DFT results

compound & space group & theory & computed VBM–CBM gap [eV] \\
\hline
orthorhombic LuThPd$_2$ & Pmma & r2SCAN & 0.0 \\